Simulation summary

Crystal	Symmetry	System	Theory	Remark	Result
the reaction SiHCl3* → SiCl3* + H* on Ni/Si-terminated NiSi(111) precovered with 0.6 iPr-dad per nm²	-	1.54 nm² cell, iPr-dad: 1,4-diisopropyl-1,4-diazabutadiene	harmonic transition-state theory on RPBE//rev-vdW-DF2	may be too fast, as any rise to the separated fragments isn't counted	base-10 logarithm of the reaction probability per incident gas molecule at 300 °C, if not blocked by the layer -9.7
the reaction SiHCl3* → SiHCl2* + Cl* on Si-terminated tetragonal WSi2(112) precovered with 14.5 Si per nm²	-	1.24 nm² cell	optB88-vdW//rev-vdW-DF2	not checked against measurements; an adsorbed state may be short-lived; the surface itself rearranges; the search may have missed a lower arrangement of the layer	energy change of the surface reaction, each species adsorbed on its own -1.55 eV
clean (111) surface of Al	-	reaction Cl* + H* → HCl (ligand's removal by adsorbed hydrogen; following HCl → Cl* + H*), surface cell area 1.10 nm²	r²SCAN+rVV10	not checked against measurements	Ea 1.22 eV; reverse barrier height with respect to the products in their adsorbed state 0.23 eV
Sr-substituted Zn0.67Mg0.33O in the layered hexagonal phase, kept flat, with Sr at 16.7% cation-site occupancy	-	fully relaxed, single Zn24Mg16Sr8O48 SQS	r²SCAN+rVV10	-	cell volume normalised by the number of cation sites 24.79 Å^3; lattice constant ratio (c/a) 1.265
4H-SiC	-	Si on the C site next to a vanadium substitutional on Si, 4H polytype, charge +1, on the C site with 4 Si at 1.89 Å and the Si site with 4 C at 1.88 to 1.89 Å, atom: V with 4 C at 1.91 to 2.37 Å and 4 Si at 2.29 to 2.63 Å, part of the defect	PBEsol ΔSCF on r²SCAN geometries	such values missed their lab check, which had only other elements; less sure, as charge may have moved towards the hole	V 2p core-level binding-energy shift relative to vanadium (V) on the Si site at charge +1 -0.79 eV
GaAlAs2 (P-4m2) with Be on 6.25% of the Al sites (6.8×10²⁰ cm⁻³)	-	ordered alloy, periodic array of neutral dopants, at the undoped r2SCAN lattice, no spin-orbit coupling	TASK on r²SCAN geometries	not checked against measurements	valence band maximum minus Fermi energy for the pristine crystal with an equal number of holes in the rigid-band picture 0.192 eV; D(EF) for rigid bands of the pure host at matched hole density 5.7e+21 per eV per cm³
solid Cu3(C5HF6N2)3 (C5HF6N2 has SMILES FC(F)(F)c1cc(C(F)(F)F)[n-]n1)	-	molecular crystal, sp. gr. P-1, Z(primitive) = 2	r²SCAN-D4//rev-vdW-DF2	the same calculation in rev-vdW-DF2 missed its lab check on differences between like compounds; melting and decomposition are ignored; this method overstates metal-organics' vapor pressures, on average over tenfold; a very soft mode may overstate the entropy and pressure	common logarithm of the equilibrium vapor pressure in Pa at 125 °C -1.4; common logarithm of the equilibrium vapor pressure in Pa at 175 °C 1.0; common logarithm of the equilibrium vapor pressure in Pa at 225 °C 2.8
rutile GeO2	P42/mnm	Al substitutional on Ge, net spin moment: 1 μB for charge 0, 0 μB for charge -1	HSE06	such energies were too low in their lab check	classical (Franck-Condon) emission energy for radiative electron capture at charge 0 2.22 eV; Franck-Condon photoionization energy for hole release from charge 0 1.55 eV
MgO	-	B substitutional on Mg next to a Sc substitutional on Mg, charge -1, spin 1/2, about Cs symmetry, nucleus: Sc with 6 O at 2.05 to 2.41 Å and 1 B at 2.38 Å, part of the defect, 2.38 Å from the atom with the most spin	PBEsol on HSE06 geometries	not checked against measurements	e²qQ/h of ⁴⁵Sc -14.9 MHz
a-InZnO (In:Zn = 1:5)	-	Zn atom (bonded to 4 O; 2.35 Å from the defect) at interstitial H (charge +1; as a hydroxyl; nearest metals Zn at 2.3 Å, Zn at 2.4 Å, Zn at 2.5 Å, Zn at 2.6 Å and Zn at 3.1 Å)	HSE06 on r²SCAN geometries	such values missed their lab check; a learned potential made the glass	⁶⁷Zn quadrupolar coupling constant C_Q 20.7 MHz
sapphire (Al2O3)	-	Mg substitutional on Al next to a N substitutional on O, charge +3, C1 symmetry, local vibrational mode: the highest of 2	PBEsol at r²SCAN's lattice	its lab check passed, but had no case like this	harm. freq. 1104 cm-1
H_i defect in amorphous In-Ga-Sn-Zn oxide (In:Ga:Sn:Zn = 2:1:1:2)	-	q = -1, hydroxyl site: O coordinated by Zn (2.02 Å), Zn (2.06 Å), In (2.23 Å), next O 2.06 Å away from H	r2SCAN	a learned potential made the glass; this method's wavenumbers just missed their lab check	O-H stretching mode frequency (harmonic) 3614 cm-1; interatomic distance of the O–H bond 0.973 angstrom; Bader net charge on hydrogen 0.59 e
clean monoclinic ZrO2(001)	-	ordered monolayer of the sulfonic acid C12H26O3S (R-SO3H → RSO3* + H*, R = dodecyl, H* on a surface anion), 1-molecule cell, 3.73 molecules/nm²	optB88-vdW on rev-vdW-DF2 geometries	not checked against measurements; the surface may rebuild to a lower form	reaction energy per molecule relative to the uncoated surface and gas-phase molecules (negative = favorable) -4.21 eV
isolated Hf adatom on Ag(111) at an A step (square microfacet)	-	-	transition-state theory on r²SCAN+rVV10	this method missed its lab check on barriers; the adatom is metastable, as it's lower once it enters or rearranges the surface	hop frequency per pathway for crossing the descending step at 25 °C 0.39 s⁻¹; hop frequency per pathway for crossing the descending step at 100 °C 140 s⁻¹; hop frequency per pathway for crossing the descending step at 250 °C 110000 s⁻¹; hop frequency per pathway for crossing the descending step at 400 °C 4.6e+06 s⁻¹
loss of one H atom from adsorbed BH3 to the Mo(321) surface, leaving BH2* and H*, at a (CH3)3CN precoverage of 3.0 per nm²	-	1.67 nm² surface supercell	rev-vdW-DF2	not checked against measurements; the layer rearranges into a lower form than its reference; the layer has a lower arrangement that the search missed; the search may have missed a lower arrangement of the layer	energy change of the surface reaction, each species adsorbed on its own -0.69 eV
surface reaction SiCl2I2* → SiClI2* + Cl* over ZrSi2(021), Si-terminated, axes c < a < b	-	-	optB88-vdW//rev-vdW-DF2	not checked against measurements	energy change of the surface reaction, each species adsorbed on its own -1.55 eV
(111)-oriented SrZrO3/BaZrO3 perovskite superlattice	-	1 and 1 cation planes in turn, stress-free, space group Pmn21, pseudocubic axes a ≤ b ≤ c	PBEsol	not checked against measurements; the cell is polar, so this may be a frozen ferroelectric's response	ionic polarization calculated from formal charges 2.9 μC/cm2
H:Si(100)-2×1 with both atoms of every dimer singly terminated	-	reaction Si-H* + Al(OMe)3 → Si-Al(OMe)2* + MeOH (ligand exchange on a hydrogen-ended surface), 1.18 nm² surface cell	HSE06-D3(BJ)//r²SCAN+rVV10 with a CCSD(T) cluster correction	not checked against measurements	initial-state adsorption energy ΔE_ads (negative if energetically favourable) -0.62 eV; reaction energy from separated reactants to separated products 0.59 eV; reaction energy from isolated reactants to adsorbed products (before desorption) -0.60 eV; ΔE_des (gaseous product) 1.19 eV
diamond-cubic Ge	Fd-3m	As on Ge's site next to As on Ge's site, in its lowest form at each charge	HSE06	the pair may not be bound	V_rel (q = +1, EF = VBM) 7.5 Å^3; charge-state +1 relaxation volume, Fermi level pinned to the conduction band edge 15.6 Å^3; ∂E^f/∂ε_biax, (001) plane, tensile ε > 0, q = +1, EF = VBM -44 meV/%; rate of change of the formation energy with uniaxial-stress tensile strain along [110], q = +1, Fermi energy at the valence band edge, lowest value over orientations -51 meV/%; formation energy change per unit tensile strain under [110] uniaxial stress, highest value over orientations, q = +1, EF at the valence band maximum 8 meV/%
HfZrO4	Pc	Ti on Hf's site, net spin 1 μB at charge +1 and 0 μB at charge 0	r2SCAN	the same atoms are lower as another defect; one charge would lose its carrier to a band	ΔQ (+1/0) 2.43 amu^½ Å; maximum atomic displacement between charge states +1 and 0 0.19 angstrom
OH⁻-induced splitting of Si(OH)2F-GeH3 (SiGe model cluster) at its Si–Ge bond under aqueous conditions	-	3 additional explicit water molecules, 1 M etchant, associative mechanism	ωB97M-V/C-PCM//B3LYP-D4	this method missed its lab check	Gibbs energy ΔG of the post-reactive complex relative to the reactants at infinite separation (25 °C) -115.8 kJ mol⁻¹
near-interface H interstitial in the m-ZrO2(001)/a-SiO2 stack	-	z = 0.1 Å into a-SiO2 (z = 0 at interface 1), nearest bonded atoms 1 O at q = +1, 1 Si and 1 Zr at q = -1	TASK	one site in one model; shallow levels aren't counted	stable charge q for EF at the VBM of monoclinic ZrO2 1 e; stable charge with the Fermi level at the CBM of monoclinic ZrO2 -1 e
As2Se3	C2/m	interstitial Co	r²SCAN+rVV10	-	net atomic charge of Co from Bader analysis, defect charge state +3 0.56 e; net atomic charge of Co from Bader analysis, defect charge state +1 0.57 e; net atomic charge of Co from Bader analysis, defect charge state 0 0.37 e
TiTaN2	I41/amd	In migration by the interstitial mechanism, an ordered alloy	RPBE on r²SCAN geometries	not checked against measurements	activation energy for migration in the [100] direction 1.73 eV; migration barrier in all three dimensions 2.11 eV; formation energy of the highest transition state for In migration, referenced to bulk In 13.93 eV; energy of the true interstitial relative to the lowest-energy configuration, in which it occupies a host site 0.32 eV; direct interstitial hopping barrier (no intermediate substitutional configuration) 1.84 eV